Task: estimate the r2SCAN+U result for trigonal Ni₄Nb₂O₉ (space group P-3c1).
Answer: total magnetic moment per atom 0.0 μB/atom

Task: estimate the DFT (r2SCAN) result for hexagonal CaZnSi (space group P6₃/mmc).
Answer: total magnetic moment per atom 0.0 μB/atom

Q: What does DFT (r2SCAN) give for monoclinic Dy2O3 (space group C2/m) (remark: 4f moments left out)?
A: The total magnetic moment per atom is 0.0 μB/atom.

Task: estimate the vdW-DF-cx result for SrSbSe2F (space group P4/nmm).
Answer: total magnetic moment per atom 0.0 μB/atom

Q: What does r2SCAN+rVV10 give for trigonal PtAuTe₄ (space group P-3m1)?
A: The total magnetic moment per atom is 0.0 μB/atom.

Task: estimate the r2SCAN+rVV10 result for cubic Cs₇LiPb₈ (space group Pa-3).
Answer: total magnetic moment per atom 0.0 μB/atom

Q: What does DFT (r2SCAN) give for rhombohedral Mg₂IrTcO₆ (space group R3) (remark: the magnetic order is undecided)?
A: The total magnetic moment per atom is 0.2 μB/atom.

Task: estimate the DFT (r2SCAN) result for orthorhombic NH₄LiZnBr₄ (space group Pna2₁).
Answer: total magnetic moment per atom 0.0 μB/atom

Task: estimate the DFT (r2SCAN) result for tetragonal AlP (space group P4₂/mnm).
Answer: total magnetic moment per atom 0.0 μB/atom

Q: What does HSE06+D3 give for trigonal Mg₂As₂Te₂S₃ (space group P-3m1)?
A: The total magnetic moment per atom is 0.0 μB/atom.

Q: What does DFT (r2SCAN) give for tetragonal YSc₂Rh₄Al (space group P4/mmm)?
A: The total magnetic moment per atom is 0.0 μB/atom.

Task: estimate the DFT (r2SCAN) result for monoclinic Ba₃MgAu₃ (space group C2/m).
Answer: total magnetic moment per atom 0.0 μB/atom

Q: What does DFT (r2SCAN) give for tetragonal V₅MoSi₂ (space group P-4m2) (remark: the magnetic order is undecided)?
A: The total magnetic moment per atom is 0.1 μB/atom.

Q: What does DFT (r2SCAN) give for TaW3 (space group Fm-3m)?
A: The total magnetic moment per atom is 0.0 μB/atom.

Q: What does r2SCAN+rVV10 give for monoclinic Zr₁₀Ir₉AuGe₂Sb₈ (space group Cm)?
A: The total magnetic moment per atom is 0.0 μB/atom.

Q: What does DFT (r2SCAN) give for orthorhombic ScGeAsTe₄ (space group Pnma)?
A: The total magnetic moment per atom is 0.0 μB/atom.

Task: estimate the DFT (r2SCAN) result for LuBiS3 (space group Pnma).
Answer: total magnetic moment per atom 0.0 μB/atom

Q: What does DFT (r2SCAN) give for orthorhombic Ca₂N (space group Pbcn) (remark: the magnetic order is undecided)?
A: The total magnetic moment per atom is 0.3 μB/atom.

Q: What does DFT (r2SCAN) give for monoclinic RbBa₃Ca₁₂Nb₁₆O₄₈ (space group Pm)?
A: The total magnetic moment per atom is 0.0 μB/atom.

Q: What does DFT (r2SCAN) give for cubic LiAuAl₂ (space group F-43m)?
A: The total magnetic moment per atom is 0.0 μB/atom.

Task: estimate the DFT (r2SCAN) result for triclinic Hf₇ZrO₁₆ (space group P-1).
Answer: total magnetic moment per atom 0.0 μB/atom

Task: estimate the DFT (r2SCAN) result for Zn3MoN4 (space group Pmn21).
Answer: total magnetic moment per atom 0.0 μB/atom

Q: What does r2SCAN+rVV10 give for cubic CuSn₂S₄ (space group Fd-3m)?
A: The total magnetic moment per atom is 0.0 μB/atom.

Task: estimate the DFT (r2SCAN) result for orthorhombic NaAlI₄ (space group Pnna).
Answer: total magnetic moment per atom 0.0 μB/atom